MgZn2Cl6 [C2/m] by r2SCAN+D3(BJ) → mean distance from the Zn site to its 6 nearest neighbours 2.459 Å
ZrFeRhGa [F-43m], ε_biax = +0.75% in the (001) plane by HSE06 (remark: without LO-TO splitting) → highest zone-center phonon 252 cm-1
CaP4 [P21/c] by HSE06 → formation energy -0.56 eV/atom
CaLiAs [I4/mmm] by r2SCAN → volume 21.9 Å³/atom
BaFe2C2 [I4/mmm], +1.5% biaxial strain in the (001) plane by SOGGA → density of states within about 0.2 eV of the Fermi level 0.566 states/eV per atom, energy relative to the unstrained cell 6.685 meV/atom, mean in-plane stress, positive in tension 5.411 GPa
NiAl [P213] by r2SCAN → resistivity at 300 K 21.9 μΩ cm [experimental value: NiAl (CsCl structure, Pm-3m): resistivity = 9.8 μΩ cm (298 K)]
Ca2Zn3O5 [R3m] by HSE06 → density 4.210 g/cm³, mean distance to the nearest neighbour 2.015 Å, lattice constant a 3.408 Å, lattice constant c 41.91 Å, mean distance from the Ca site to its 4 nearest neighbours 2.179 Å
LiTaTe2 [P63/mmc] by optB88-vdW → formation energy -0.56 eV/atom